Simulation summary

With LDA, we obtain for monoclinic Mg3Se2Te [Cc, #9] a conduction-band effective mass of 0.17 m_0. With r2SCAN+D3(BJ)-ATM, we obtain for Ag3AsS4 [I-42m] a conduction-band effective mass of 0.15 m_0. With TM, we obtain for ThTlAuS3 [Cmcm] a conduction-band effective mass of 0.68 m_0. Calculations on trigonal ZrW2O8 [P-3m1, #164] with r2SCAN+D3(BJ) yield a conduction-band effective mass of 0.81 m_0.